{"formula": "alpha-alumina", "case": "Au_{Al}, defect charge of -2", "xc": "r2SCAN", "QTAIM charge of a single O atom 4.2 Å away from the defect centre [e]": -1.66}
{"formula": "(101) surface of α-cristobalite SiO₂ with a single-silanol density of 4.9 nm⁻²", "case": "surface O atom (bonded to H and Si, and to Hf of the adsorbate; level with the adsorbate-free surface's top heavy atom) beside the adsorbed product of the step Hf-O-H* + ZrCl4 → Hf-O-ZrCl3* + HCl (earlier: HfCl4 binds at O-H and loses Cl as HCl, then H2O replaces the grafted group's Cl with OH, releasing HCl (three times)), surface concentration Γ = 0.61 nm⁻²", "xc": "r2SCAN on r2SCAN+rVV10 geometries", "remark": "the product may have lower forms", "initial-state Bader charge of O (no core hole) [e]": -1.47, "Q_Bader of O (final state, incl. core-hole charge) [e]": -0.90}
{"formula": "baddeleyite-type hafnium oxide", "case": "C_{O}–Zr_{Hf} center, -2 charge state, on the oxygen site with 4 hafnium neighbors between 2.14 and 2.25 Å", "xc": "r2SCAN", "Bader charge of one O atom 3.2 Å from the defect center (lower value of the 2 types at that distance) [e]": -1.35, "Bader charge of one O atom 3.2 Å from the defect center (higher value of the 2 types at that distance) [e]": -1.29, "QTAIM charge of a single O atom 3.4 Å away from the defect centre [e]": -1.35, "QTAIM charge of a single O atom 3.5 Å away from the defect centre [e]": -1.30, "QTAIM charge of a single Hf atom 3.8 Å away from the defect centre [e]": 2.63, "QTAIM charge of a single O atom 3.9 Å away from the defect centre [e]": -1.29}
{"formula": "ordered Hf₀.₅Zr₀.₅O₂", "sg": "Pc", "case": "Ge_{Hf}, ferroelectric orthorhombic phase with alternating (001) planes of Hf and Zr, q = 0", "xc": "r2SCAN", "average partial charge from Bader analysis of 3 oxygen atoms 1.9 Å away from the defect center [e]": -1.32, "average partial charge from Bader analysis of 2 oxygen atoms 2.0 Å away from the defect center [e]": -1.31, "QTAIM charge of a single O atom 2.2 Å away from the defect centre [e]": -1.32, "QTAIM charge of a single O atom 2.8 Å away from the defect centre [e]": -1.27, "QTAIM charge of a single O atom 3.2 Å away from the defect centre [e]": -1.31, "QTAIM charge of a single Zr atom 3.3 Å away from the defect centre [e]": 2.68}
{"formula": "InGaZnO4", "sg": "P2/m", "case": "W on Ga's site, Ga and Zn ordered in rows, charge +3", "xc": "r2SCAN", "q_Bader(O) at 1.8 Å from the defect centre (mean of 3 atoms, lower-valued of 2 distinct sets there) [e]": -1.15, "Bader charge of one O atom 1.8 Å from the defect center (higher value of the 2 types at that distance) [e]": -1.10, "QTAIM charge of a single O atom 2.1 Å away from the defect centre [e]": -1.29, "QTAIM charge of a single Ga atom 3.3 Å away from the defect centre [e]": 1.90, "average partial charge from Bader analysis of 6 zinc atoms 3.4 Å away from the defect center [e]": 1.33, "average partial charge from Bader analysis of 2 gallium atoms 3.4 Å away from the defect center [e]": 1.93}
{"formula": "bixbyite In₂O₃ exposing an adsorbate-free (111) plane", "case": "O atom (in ClMoO2; bonded to Mo, and to In of the surface; one of 2 alike) of the adsorbed product of the step MoO2Cl2 → MoO2Cl* + Cl*, surface concentration Γ = 0.56 nm⁻²", "xc": "r2SCAN on r2SCAN+rVV10 geometries", "remark": "the product may have lower forms", "initial-state Bader charge of O (no core hole) [e]": -0.95, "Q_Bader of O (final state, incl. core-hole charge) [e]": -0.62, "increase in the adsorbate's Bader electron population with the core hole (an overestimate of the charge transfer)": 0.36}
{"formula": "monoclinic ZrO2", "sg": "P21/c", "case": "Cl on O's site next to interstitial O, charge +1, on the O site with 3 Zr at 2.05 to 2.16 Å", "xc": "r2SCAN", "q_Bader(O) at 3.6 Å from the defect centre (mean of 2 atoms, lower-valued of 2 distinct sets there) [e]": -1.35, "Bader charge of one O atom 3.6 Å from the defect center (higher value of the 2 types at that distance) [e]": -1.28, "QTAIM charge of a single O atom 4.1 Å away from the defect centre [e]": -1.35, "QTAIM charge of a single O atom 4.3 Å away from the defect centre [e]": -1.34, "QTAIM charge of a single O atom 4.4 Å away from the defect centre [e]": -1.34}